Calculated properties

hybrid DFT (HSE06) run on rhombohedral TaNb2WC4 (R3m), (11-20) facet, 4.7 Å slab finished: work function = 4.2 eV
MS0 run on tetragonal MgWPt2 (P4/mmm), neutral Pt-on-Mg antisite, 32-atom supercell, referenced to the pure elements (remark: doubtful: it includes the strain energy of another functional's geometry) finished: formation energy = 0.2 eV
DFT (r2SCAN) run on monoclinic Hg3ZnS4 (Cm), (010) facet, 6.1 Å slab finished: surface energy = 0.3 J/m2
DFT (r2SCAN) run on orthorhombic Pu (plutonium) (Fddd), (010) facet, 9.7 Å slab finished: surface energy = 2.1 J/m2
DFT (LDA) run on orthorhombic Ca3Rh (Pnma), (010) facet, 9.3 Å slab finished: theoretical band gap = 0.0 eV
r²SCAN+SOC run on hexagonal BaYZn2Ge2 (P63/mmc), neutral Ba-on-Y antisite, 36-atom supercell, referenced to the pure elements (remark: doubtful: it includes the strain energy of another functional's geometry) finished: formation energy = 1.3 eV
PET-OMat-S (machine-learned potential) run on orthorhombic Y2RuNiGa4 (Amm2), neutral Ru-on-Ni antisite, 32-atom supercell, referenced to the pure elements finished: formation energy = 0.5 eV
MACE-MPA-0 (machine-learned potential) run on orthorhombic SrLaTi2O6 (Pmn21), C substitutional on O (site 3 of 4), 1 in every 24 substituted finished: substitution energy = 6.2 eV